First-principles data

Crystal & Space group & Theory & Remark & Energy of formation [eV/atom] \\
\hline
Pb2TiRuO6 & Pm & PBEsol & doubtful: it includes the strain energy of another functional's geometry & -1.58 \\